Computed values

1. Si(100)-(2×1), with one H on each dimer atom, band of the bend of CH bonded to two C and Ru (mixed with the C-C stretch of CH bonded to two C and Ru; skeletal bend at CH bonded to two C and Ru; the highest in wavenumber of 6 such; 2 modes per cell) at the reacting site after the step Si-H* + RuCp2 → Si-Ru(C5H5)* + CpH, 1.2 nm² cell: r2SCAN+rVV10 (remark: the product may have lower forms) harmonic frequency ω of the band's lowest-frequency mode 1429 cm-1, ν̃_harm of the band's highest-wavenumber component 1436 cm-1